{"compound": "PtI2Br", "space_group": "C2/c, No. 15", "method": "DFT (PBEsol)", "energy of mixing from PtI3 and PtBr3 in the C2/c structure [meV/atom]": 20.38}